Simulation summary

| compound | space group | case | functional | remark | result |
|---|---|---|---|---|---|
| TiNbSi4 | F222 | (110) surface, 4.2 Å film | DFT (PBE) | - | DOS near EF (about ±0.2 eV) 0.756 states/eV per atom |
| TiNiGe2 | Pmn21 | - | DFT-LDA | - | DOS near EF (about ±0.2 eV) 0.422 states/eV per atom |
| ordered Zr0.5Ti0.5C(110) slab | P4/mmm | 9.1 Å thick | DFT-LDA | - | DOS near EF (about ±0.2 eV) 0.183 states/eV per atom |
| ruthenium zinc silicide (Ru2ZnSi) | P4/mmm | (110) face, 8.2 Å thick | DFT (PBE) | - | DOS near EF (about ±0.2 eV) 1.021 states/eV per atom |
| Au3Cu | Pm-3m | - | DFT-LDA | doubtful | DOS near EF (about ±0.2 eV) 0.330 states/eV per atom |
| L12 MnPt3(111) slab | Pm-3m | 4.5 Å thick | r2SCAN meta-GGA | doubtful | DOS near EF (about ±0.2 eV) 0.739 states/eV per atom |
| hafnium tungsten oxide (HfWO4) | Pmmm | (010) face, 17.1 Å thick | WC | - | DOS near EF (about ±0.2 eV) 0.636 states/eV per atom |
| niobium tungsten silicide (NbW2Si6) | C2/m | (001) face, 9.0 Å thick | DFT (PBE) | - | DOS near EF (about ±0.2 eV) 0.524 states/eV per atom |
| E-phase TiNiSi(001) slab | - | 7.0 Å thick | DFT (PBEsol) | - | DOS near EF (about ±0.2 eV) 1.026 states/eV per atom |
| intermetallic PtZnGa8 | C222 | - | DFT (PBE) | - | DOS near EF (about ±0.2 eV) 0.394 states/eV per atom |
| titanium tungsten nitride (TiWN2) | P-6m2 | (11-20) face, 7.1 Å thick | DFT (PBE) | - | DOS near EF (about ±0.2 eV) 0.678 states/eV per atom |
| ordered RuGa0.5Al0.5(110) slab | P4/mmm | 8.4 Å thick | WC | - | DOS near EF (about ±0.2 eV) 0.977 states/eV per atom |
| Mo3Ag2 | C2/m | (100) surface, 20.4 Å film | rev-vdW-DF2 | - | DOS near EF (about ±0.2 eV) 0.699 states/eV per atom |
| intermetallic CoPd(11-20) slab | R-3m | 8.0 Å thick | WC | - | DOS near EF (about ±0.2 eV) 1.263 states/eV per atom; spin polarization near EF -75.08 %; largest local spin magnetic moment μ_spin 2.068 μB |
| rubidium osmium bromide (Rb2OsBr6) | Fm-3m | (111) face, 17.9 Å thick | WC | - | DOS near EF (about ±0.2 eV) 0.574 states/eV per atom; spin polarization near EF -98.33 %; largest local spin magnetic moment μ_spin 1.303 μB |
| VW2Si6 | Immm | (001) surface, 19.0 Å film | DFT (PBE) | - | DOS near EF (about ±0.2 eV) 0.435 states/eV per atom |